First-principles data

crystal	space group	functional	remark	highest phonon wavenumber at q = 0 (without LO–TO splitting) [cm⁻¹]
MgCoGa	I4mm	HISS	doubtful; without LO-TO splitting	272